Simulation summary

When CH3C(NH)NH2(a) → CH3C(N)NH2(a) + H(a) on CoAl(110)-Al/Co is calculated with harmonic transition-state theory on RPBE//rev-vdW-DF2, the log₁₀ of the forward rate constant k_f (s⁻¹) at 200 °C is 8.9, the log₁₀ of the forward rate constant k_f (s⁻¹) at 300 °C is 9.7, the log₁₀ of the forward rate constant k_f (s⁻¹) at 400 °C is 10.2, the log10 of the reverse rate constant in s⁻¹ at 300 °C, per site at unit coverages is 0.9 and the log10 of the reactive sticking probability at 300 °C is -5.4.
When CHC(a) → C2(a) + H(a) on RhAl(110)-Al/Rh is calculated with harmonic transition-state theory on r²SCAN+rVV10//rev-vdW-DF2 (remark: the same calculation in rev-vdW-DF2 missed its lab check on barriers), the log₁₀ of the forward rate constant k_f (s⁻¹) at 200 °C is 1.7, the log₁₀ of the forward rate constant k_f (s⁻¹) at 300 °C is 3.7, the log₁₀ of the forward rate constant k_f (s⁻¹) at 400 °C is 5.1 and the log10 of the reverse rate constant in s⁻¹ at 300 °C, per site at unit coverages is 3.5.